HSE06 hybrid DFT run on tetragonal Nb4CuAl in I422 finished: average DOS within approximately ±0.2 eV of the Fermi level = 0.624 states/eV per atom, isotropic shear modulus μ (Hill approximation) = 85.21 GPa, Young's modulus (Voigt–Reuss–Hill average) = 220.5 GPa, elastic modulus C11 = 254.4 GPa, elastic modulus C12 = 155.8 GPa, elastic modulus C13 = 116.3 GPa
HSE06 hybrid DFT run on orthorhombic Sr2Au2ZnSi5 in Amm2 finished: average DOS within approximately ±0.2 eV of the Fermi level = 0.321 states/eV per atom
DFT (PBEsol) run on rhombohedral CoPdNi2 in R3m, -1.2% (0001) biaxial strain finished: average DOS within approximately ±0.2 eV of the Fermi level = 1.231 states/eV per atom, average Fermi velocity = 2.878 10⁵ m/s, spin polarization around the Fermi energy = -70.47 %, maximum local spin moment = 1.830 μ_B, E(ε) − E(0) = 4.593 meV atom⁻¹, average in-plane stress (tensile positive) = -5.588 GPa
DFT-LDA run on orthorhombic Ag2In in Pmmn finished: average DOS within approximately ±0.2 eV of the Fermi level = 0.247 states/eV per atom
r2SCAN meta-GGA run on WMoC in P-3m1 finished: average DOS within approximately ±0.2 eV of the Fermi level = 0.462 states/eV per atom, direction-averaged Drude plasma frequency = 5.783 eV, ω_p (basal plane) = 5.819 eV, free-carrier plasma energy in the c direction = 5.710 eV, bulk resistivity × MFP, directional mean = 9.067 10⁻¹⁶ Ω m², ab-plane ρ × λ = 8.859 10⁻¹⁶ Ω m²
HSE06 hybrid DFT run on trigonal RhAg2CuAl4 in P3m1 finished: average DOS within approximately ±0.2 eV of the Fermi level = 0.191 states/eV per atom
DFT-LDA run on tetragonal Ti2NiAu in P4mm, under biaxial strain of +2.4% in the (100) plane, other dimensions fixed finished: average DOS within approximately ±0.2 eV of the Fermi level = 0.741 states/eV per atom, average Fermi velocity = 2.927 10⁵ m/s, E(ε) − E(0) = 18.90 meV atom⁻¹, average in-plane stress (tensile positive) = 8.471 GPa
AM05 run on tetragonal Au2HgGeTe4 in I-42m, -0.5% strain applied along the [100] axis finished: average DOS within approximately ±0.2 eV of the Fermi level = 0.150 states/eV per atom
LDA (VWN) run on PtSnTe3S in P3m1, +1% uniaxial strain along [11-20] finished: average DOS within approximately ±0.2 eV of the Fermi level = 0.402 states/eV per atom
r2SCAN meta-GGA run on delafossite PdCoO2 in R-3m, +0.75% uniaxial strain along [1-100] finished: average DOS within approximately ±0.2 eV of the Fermi level = 0.123 states/eV per atom, E(ε) − E(0) = 0.458 meV atom⁻¹, uniaxial normal stress (compression negative) = 1.988 GPa
HSE06 hybrid DFT run on hexagonal AuRh3 in P-6m2 finished: average DOS within approximately ±0.2 eV of the Fermi level = 1.174 states/eV per atom, average Fermi velocity = 3.828 10⁵ m/s
optB88-vdW run on Mn2FeB2 in Cmmm finished: average DOS within approximately ±0.2 eV of the Fermi level = 0.736 states/eV per atom, spin polarization around the Fermi energy = 29.03 %, maximum local spin moment = 2.268 μ_B
HSEsol run on hexagonal Y4SnN2S in P-6m2 finished: average DOS within approximately ±0.2 eV of the Fermi level = 0.257 states/eV per atom
r²SCAN+D4 run on T′-La2CuO4 in I4/mmm, under biaxial strain of +3% in the (110) plane, other dimensions fixed finished: average DOS within approximately ±0.2 eV of the Fermi level = 0.111 states/eV per atom, E(ε) − E(0) = 25.03 meV atom⁻¹, average in-plane stress (tensile positive) = 8.779 GPa
r2SCAN meta-GGA run on orthorhombic Hf2Sn in Cmmm, under biaxial strain of +2% in the (100) plane, other dimensions fixed finished: average DOS within approximately ±0.2 eV of the Fermi level = 0.664 states/eV per atom, E(ε) − E(0) = 12.59 meV atom⁻¹, average in-plane stress (tensile positive) = 4.458 GPa
DFT (PBEsol) run on tetragonal Ta3Nb2Zn in P4/mmm finished: average DOS within approximately ±0.2 eV of the Fermi level = 0.937 states/eV per atom, isotropic shear modulus μ (Hill approximation) = 58.60 GPa, Young's modulus (Voigt–Reuss–Hill average) = 159.1 GPa, elastic modulus C11 = 249.7 GPa, elastic modulus C12 = 175.6 GPa, elastic modulus C13 = 138.8 GPa